r²SCAN ΔSCF on r²SCAN+rVV10 geometries predicts that a surface Al atom (bonded to 4 O, and to N of the adsorbate; 1.8 Å below the adsorbate-free surface's top heavy atom) beside intact adsorbed Hf(NEtMe)4 on amorphous Al2O3 with 7.2 OH per nm² (coverage 0.45 per nm²) (remark: its lab check passed, but had no case like this; one small patch, and a learned potential made the glass; the surface is metastable, as it has a lower form; at best metastable, as a reacted form is lower) has a core-level Al 2p3/2 binding-energy shift (relative to the substrate's own line) of 0.22 eV, an initial-state part of the Al 2p3/2 shift (relative to the substrate's own line) of 0.33 eV and a final-state (screening) part of the Al 2p3/2 shift (relative to the substrate's own line) of -0.11 eV.
HSE06 ΔSCF on r²SCAN+rVV10 geometries predicts that a surface Al atom (bonded to 3 N, and to P of the adsorbate; 1.7 Å below the adsorbate-free surface's top heavy atom) beside intact adsorbed PH3 on AlN(0001) surface with three F atoms per four surface Al atoms (coverage 1.00 per nm²) (remark: its lab check passed, but had no case like this; the slab has an unscreened polarization field; the slab's own field lowers the top's lines by roughly 0.55 eV against the substrate's; a bond of the surface opens) has a core-level Al 2p3/2 binding-energy shift (relative to the substrate's own line) of 0.01 eV.